DFT results

At the PBE+D3(BJ) level, WMo<sub>3</sub>S<sub>3</sub>Se<sub>5</sub> (P3m1, trigonal) (ε<sub>biax</sub> = +1.6% in the (0001) plane) shows a lattice strain perpendicular to the (0001) planes of -0.587 %.
At the PBEsol level, NaLiTaNbO<sub>6</sub> (R3, rhombohedral) (ε<sub>biax</sub> = +1.5% in the (0001) plane) shows a lattice strain perpendicular to the (0001) planes of -0.791 %.